hydroxylated monoclinic HfO2(-111) at 2.3 terminal and 2.3 bridging OH per 100 Å², after adsorbing 1.5 HF per 100 Å², 1.31 nm² cell / r2SCAN+rVV10 (remark: from a provisional projection) / mean F-Hf ICOHP for added F bonded to 1 Hf: -5.48 eV / mean ICOBI per F–Hf bond, added F with 1 Hf neighbours: 0.61